First-principles data

With GGA-PBEsol, we obtain for N6 Nb5 V1 in P6̄2m (remark: without LO-TO splitting) a top zone-centre optical mode of 677 cm⁻¹.

Calculations on Al1 Ga1 Te3 in Cc with GGA-PBEsol (remark: without LO-TO splitting) yield a top zone-centre optical mode of 331 cm⁻¹.

Calculations on Ga3NPSb in P3m1 (+2.25% shear strain between [0001] and [11-20]) with r²SCAN (remark: without LO-TO splitting) yield a top zone-centre optical mode of 579 cm⁻¹.

Calculations on S6 Sn1 Zr2 in C2/m (cell parameters taken from Zr₂TiS₆) with rVV10 (remark: without LO-TO splitting) yield a top zone-centre optical mode of 338 cm⁻¹.

With MACE-MPA-0+D3(BJ) (machine-learned potential), we obtain for As1 Mg2 P1 S6 in R3 (remark: without LO-TO splitting) a top zone-centre optical mode of 547 cm⁻¹.

Calculations on As4 Ge1 Mg2 Sn1 in I4̄ with WC (remark: without LO-TO splitting) yield a top zone-centre optical mode of 298 cm⁻¹.

With GGA-PBEsol, we obtain for calcium monophosphide in P6̄m2 (remark: without LO-TO splitting) a top zone-centre optical mode of 314 cm⁻¹.

Calculations on As1 In4 P1 Sb2 in Pmm2 (biaxially strained by +0.5% in the (001) plane) with optPBE-vdW (remark: without LO-TO splitting) yield a top zone-centre optical mode of 262 cm⁻¹.